Computed values

Compound; Space group; Functional; Density of electronic states at ε_F [per eV per atom]
ScRu5Al4; P4/mmm; r2SCAN; 0.88